Simulation summary

Crystal & Symmetry & Method & Result \\
\hline
MnAl$_{3}$Ge & I4/mmm & r²SCAN & density 4.44 g/cm³; energy above competing phases 150 meV/atom; cohesive energy 3.60 eV/atom; states at Fermi level 0.45 per eV per atom \\
SrAgAuGe & Cmcm & r²SCAN & density 8.23 g/cm³; energy above competing phases 83 meV/atom; cohesive energy 3.47 eV/atom; states at Fermi level 0.39 per eV per atom \\
alpha-Na2PtO3 & C2/c & r²SCAN & density 7.16 g/cm³; energy above competing phases 6 meV/atom; cohesive energy 4.06 eV/atom \\
YSc$_{4}$N$_{5}$ & R$\bar{3}$m & r²SCAN & density 4.68 g/cm³; energy above competing phases 40 meV/atom; cohesive energy 6.51 eV/atom \\
NbOF & P$\bar{1}$ & r²SCAN & density 5.11 g/cm³; energy above competing phases 50 meV/atom; cohesive energy 6.18 eV/atom \\
Li2Bi4Se7 & R-3m & r²SCAN+rVV10 & density 6.78 g/cm³; energy above competing phases 54 meV/atom; cohesive energy 3.11 eV/atom; states at Fermi level 0.05 per eV per atom \\
SrCaAgF$_{5}$ & Pnma & r²SCAN & density 4.81 g/cm³; energy above competing phases 59 meV/atom; cohesive energy 4.81 eV/atom \\
AuSbO$_{2}$ & Cc & r²SCAN+rVV10 & density 10.35 g/cm³; energy above competing phases 96 meV/atom; cohesive energy 4.16 eV/atom; states at Fermi level 0.08 per eV per atom \\
VTlH & Pmm2 & r²SCAN & density 9.25 g/cm³; energy above competing phases 44 meV/atom; cohesive energy 3.17 eV/atom; states at Fermi level 0.27 per eV per atom \\
BiTeS$_{4}$ & P1 & r²SCAN+rVV10 & density 4.50 g/cm³; energy above competing phases 52 meV/atom; cohesive energy 3.03 eV/atom; states at Fermi level 0.02 per eV per atom \\
SrScBrO$_{6}$ & P312 & r²SCAN & density 4.14 g/cm³; cohesive energy 4.27 eV/atom \\
Ga$_{2}$Nb$_{3}$S$_{6}$ & R32 & r²SCAN+rVV10 & density 4.49 g/cm³; energy above competing phases 88 meV/atom; cohesive energy 5.13 eV/atom; states at Fermi level 0.26 per eV per atom \\
FeScGaAlN$_{4}$ & P2$_{1}$ & r²SCAN & density 4.45 g/cm³; energy above competing phases 143 meV/atom; cohesive energy 5.30 eV/atom \\
Li$_{12}$AgTi$_{5}$Si$_{6}$O$_{29}$ & Cm & r²SCAN & density 3.20 g/cm³; energy above competing phases 37 meV/atom; cohesive energy 5.72 eV/atom \\
GaSi$_{3}$ & R$\bar{3}$m & r²SCAN & density 3.04 g/cm³; energy above competing phases 127 meV/atom; cohesive energy 4.08 eV/atom; states at Fermi level 0.23 per eV per atom \\
Ba$_{4}$Mn$_{2}$TaSbO$_{11}$F & I4mm & r²SCAN & density 7.03 g/cm³; energy above competing phases 11 meV/atom; cohesive energy 5.68 eV/atom; states at Fermi level 0.11 per eV per atom \\